Calculated properties

| Compound | Symmetry | Case | Functional | net spin moment [μB per atom] | observed |
|---|---|---|---|---|---|
| Mn2AlB2 MAB phase | - | (100)-plane biaxial strain: -2.4% | optPBE-vdW | 0.08 | - |
| MnFeIr2Co2Pb2 | P-4m2 | on the lattice of MnFeIr2Co2Ga2 | DFT-PBEsol | 1.17 | - |
| Fe5Ru4Si3 | Imm2 | on the lattice of Fe5Co4Si3 | HISS | 1.34 | - |
| Mn2Zr2CSn2 | I4/mmm | - | DFT-PBEsol | 0.82 | - |
| LaCoGe | P4/nmm | -2.25% biaxial strain in the (001) plane, other dimensions held | DFT-PBEsol | 0.09 | - |
| CuNiO2 | C2/m | parallel spin configuration | LDA+U | 0.25 | - |
| SrRuO3 | I4/mcm | at 3 GPa | DFT-PBEsol | 0.31 | SrRuO3 (orthorhombic) at ambient pressure: saturation moment per atom = 0.28 μB (low temperature) |
| Co6Pd2Sn3Sb | Pmm2 | - | DFT-HSE06 | 0.84 | - |